Computed values

Compound & Space group & Theory & Cell volume per atom [Å^3/atom] \\
\hline
Pd$_{4}$Ag$_{3}$ & No. 71 & r2SCAN & 16 \\
BaTi$_{2}$As$_{2}$O & No. 123 & r2SCAN & 20 \\
SrSc$_{2}$Te$_{4}$ & No. 62 & r2SCAN+rVV10 & 31 \\
TiV$_{3}$Zn$_{2}$C$_{2}$ & No. 156 & r2SCAN & 12 \\